Calculated properties

Calculations on F on O's site next to La on Zr's site in ZrSiO4 (I41/amd) (charge -1, spin 1/2, about Cs symmetry, nucleus: Zr with 7 O at 2.14 to 2.35 Å and 1 F at 2.38 Å, with the most spin) with r²SCAN on HSE06 geometries (remark: this charge is never the stable one) yield a net spin on the atom (in its Voronoi cell) of 0.660 electrons. With r²SCAN, we obtain for an In atom (neighbours O at 2.04, 2.06, 2.10, 2.11 and 2.31 Å; nearest metal Zn at 2.94 Å; 7.41 Å from the defect) at an O vacancy holding one H (charge 0; as H on metal; the missing O was bonded to 2 In and 2 Zn; nearest metals Zn at 1.7 Å, Zn at 1.8 Å, Ga at 2.7 Å, In at 2.7 Å and Ga at 3.3 Å) in amorphous InGaZnO4 (cooled at 270 K/ps) (remark: a learned potential made the glass; it may ionize in a larger cell; this form is never the stable one in HSE06) a net s spin on the atom (in its PAW sphere) of 0.002 electrons, a net p spin on the atom (in its PAW sphere) of 0.001 electrons and a net d spin on the atom (in its PAW sphere) of 0.000 electrons. With LAK on r²SCAN geometries, we obtain for Si3Ge (P-4m2) with Sb on 1.04% of the Si sites (3.8×10²⁰ cm⁻³) (ordered alloy, periodic array of neutral dopants, site beside 2 Si and 2 Ge, at the undoped r2SCAN lattice, site symmetry mm2, no spin-orbit coupling) (remark: the same calculation in HSE06 missed its lab check; another form is close in energy, and other methods may prefer it) a calculated change in the band gap (undoped host with as many electrons in jellium) of 0.003 eV. With binary-encounter-Bethe (BEB) theory on G0W0 levels//ωB97X-D3(BJ), we obtain for gaseous ZnMe(NEtMe) (name: (ethylmethylamido)(methyl)zinc) (remark: not checked against measurements) a total electron-impact ionization cross section at 50 eV of 16.4 Å², a total electron-impact ionization cross section at 70 eV of 17.5 Å², a total electron-impact ionization cross section at 100 eV of 17.3 Å², a total electron-impact ionization cross section at 200 eV of 14.3 Å², a total electron-impact ionization cross section at 500 eV of 8.82 Å² and a total electron-impact ionization cross section at 1000 eV of 5.50 Å². With optB88-vdW//rev-vdW-DF2, we obtain for the reaction Ni(EtCp)2(g) + 2 CH3OH(g) → Ni(s) + 2 HCHO(g) + 7 C2H2(g) + 4 H2(g) (remark: this method missed its lab check, putting depositions too far uphill) an electronic reaction energy of 18.18 eV, a reaction free energy with each gas at 1 bar (200 °C) of 9.46 eV, a reaction free energy with each gas at 1 bar (300 °C) of 7.98 eV and a reaction free energy with each gas at 1 bar (400 °C) of 6.49 eV. Calculations on a shorted capacitor of polar (Pca21) Hf0.5Zr0.5O2 (111) between Ru(0001) electrodes (6 cation planes thick, ordered alloy, hcp Ru strained to fit the film, abrupt single-domain model, polarization counted from cubic fluorite, with Zr in place of all the outermost cations at its top interface, polarized toward the top interface) with PBEsol on r²SCAN+rVV10 geometries (remark: not checked against measurements) yield an out-of-plane electric field in the film (negative if it opposes the polarization) of 1.7 MV/cm. Calculations on an adsorbed Pt monomer on compressively strained Cu(111) (1.5%, biaxial) with r²SCAN+rVV10 yield a distance to the nearest Cu atom (at the easiest hop's saddle) of 2.39 Å, a height above the clean surface's outermost atom (at the easiest hop's saddle) of 1.88 Å, a Bader charge (at the easiest hop's saddle) of -0.47 e and a magnitude of its Hirshfeld spin moment (at the easiest hop's saddle) of 0.00 μB. With r²SCAN on r²SCAN+rVV10 geometries, we obtain for the reaction Mg-O + H2 → Mg-H + H-O of one molecule with one Mg-O bond in non-crystalline MgSiO3 (a single bond of length 1.91 Å selected for low TS energy, target Mg bound to 5 O, departing O bound to 1 Si plus 2 Mg at 88° and 170° from the bond) (remark: barely checked against measurements; a learned potential made the glass; other bonds change too; probably about 0.2 eV too low, to judge by coupled cluster on molecules; the search is unsure in glasses with a metal; the attacked bond doesn't fully break) a transition-state energy (relative to the free gas and the empty glass) of 1.35 eV and an activation barrier (from the molecule's lowest state beside the bond) of 1.34 eV. Calculations on a C atom (in C7H9; bonded to 3 C) of the adsorbed product of the step Ru(EtCp)2 → Ru(EtCp)* + EtCp* on Ir(111) slab with a p(2×2) array of O adatoms in threefold fcc positions (¼ monolayer) (surface concentration Γ = 0.98 nm⁻²) with r²SCAN on r²SCAN+rVV10 geometries (remark: the product may have lower forms) yield a Bader charge of C (ground state) of -0.11 e, a Bader charge of C (with the core hole, counting its charge) of -1.18 e and an adsorbate's gain of Bader electrons with the core hole (which overstates the charge transfer) of 0.95. Calculations on the reaction SiH3Cl* → SiH2Cl* + H* on Si-terminated PtSi(011) (axes b < a < c) precovered with 6.3 Cl per nm² (1.58 nm² cell) with harmonic transition-state theory on RPBE//rev-vdW-DF2 yield a log10 of the reaction probability per collision from the gas (300 °C, if the layer doesn't block it) of -18.5. With GGA-PBEsol, we obtain for diffusion of the pair of substitutional Cl and a vacancy on Ti sites along the (011) twin boundary in C54 TiSi2 (cell setting with a < b < c) (remark: not checked against measurements; the defect's lowest form includes an antisite, and might come apart; a path might leave an antisite behind) a migration barrier (along [100]) of 3.76 eV, a migration barrier in the easiest direction minus the bulk's of -0.72 eV and a migration barrier in the easiest direction minus the bulk's, plus the segregation energy of -1.48 eV. Calculations on an adsorbed 6-atom In cluster on hydroxylated monoclinic-phase HfO2(-111) carrying 2.3 terminal and 2.3 bridging OH per nm² (without surface reaction) with HSE06+D3(BJ)//r²SCAN+rVV10 (remark: the same calculation in r2SCAN+rVV10 missed its lab check; the flat form isn't level) yield an energy of the heaped or upright form less the flat-lying form of -0.41 eV. Calculations on H2O2-mediated cleavage of the Sn–N bond in aqueous solution (O–O bond preserved, oxidised tin nitride surface modelled as a Sn(OH)3-NHSn(OH)3 cluster) (extra explicit waters: 3, etchant: 1 M, path: new group binds to the metal first) with PBE0-D3(BJ)/SMD//B3LYP-D4 (remark: this method missed its lab check; includes the metal's uptake of water; the metal may hold too few waters; forms with a further bridge, which can be much lower, were left out) yield a Gibbs energy of the first transition state relative to the separated reactants (Sn-O forms and H transfer, 25 °C) of -61.7 kJ/mol, a Gibbs energy of the second transition state relative to the separated reactants (Sn-N breaks and H transfer, 25 °C) of -22.6 kJ/mol and a Gibbs energy of the product complex relative to the separated reactants (25 °C) of -94.0 kJ/mol. Calculations on H_i in a-In-Ga-Sn-O (In:Ga:Sn = 4:1:1) (155-atom supercell, sample 4) with DD-PBE0 (remark: a learned potential made the glass; the activation energy is too high, to judge by measurements on In-Ga-Zn oxides) yield a long-range migration barrier from the deepest site (charge +1) of 1.62 eV. Calculations on the recoil ejection of SiBr from the surface of bare buckled-dimer Si(100)-p(2×2) + Br (1.7 nm⁻²) (COM kick to SiBr along the outward normal, E_recoil = 16.93 eV, 3 Si-Si bonds to slab, group's Si at depth 2.08 Å from topmost atom, A_cell = 1.18 nm², T = 0 K, one run) with r²SCAN molecular dynamics yield a rise of the SiBr (at 77.82 fs) of 3.54 Å, a rise of the SiBr (at 91.34 fs) of 4.05 Å and a rise of the SiBr (at 104.44 fs) of 4.55 Å. With HSE, we obtain for a substitutional nitrogen impurity at the oxygen site adjacent to a missing oxygen atom in sapphire (alumina) (total magnetic moment 0 μB for q = +1 and 1 μB for q = 0) (remark: such values missed their lab check) an emission width at 0 K (electron capture at charge +1) of 0.74 eV and an emission width at 0 K (hole capture at charge 0) of 0.73 eV.